Simulation summary

| formula | system | theory | remark | result |
|---|---|---|---|---|
| freestanding Hf<sub>0.5</sub>Zr<sub>0.5</sub>O<sub>2</sub> membrane with (111) faces and 5 cation layers, derived from the polar oIII polymorph (Pca2_1) | polar axis c, Hf and Zr in alternate planes, with 1 × (O replaced by N on the positive face and H⁺ added on the negative face) per 45 Å² cell | r2SCAN+rVV10 | the same calculation in HSE06 missed its lab check; sensitive to the arrangement of H; the k-mesh can miss a band edge | ionization energy (IE) from the bulk VBM at the face with positive polarization charge 7.13 eV; ionization energy from the bulk VBM at the negative polar surface 6.42 eV |
| a free-standing (100) film of 4 cation layers cut from polar orthorhombic (Pca21) ZrO2 | polar axis c, with 2 × (O replaced by 2 F) on each face per 26 Å² cell | HSE06 on r2SCAN+rVV10 geometries | this method missed its lab check; the k-mesh can miss a band edge | IE from the bulk valence band edge (two-face mean) 10.27 eV |
| freestanding polar orthorhombic (Pmn2_1) HfO<sub>2</sub> (010) slab with 8 cation layers | hkl relative to a 3.4 Å × 5.1 Å × 3.8 Å cell, unpassivated | r2SCAN+rVV10 | not checked against measurements; it may have no barrier to the lower form; only metastable; the k-mesh can miss a band edge | ionization energy averaged over both surfaces 8.23 eV; electron affinity referenced to the mean vacuum level of the two surfaces 3.58 eV; calculated E<sub>g</sub> (counting any surface states) 4.7 eV |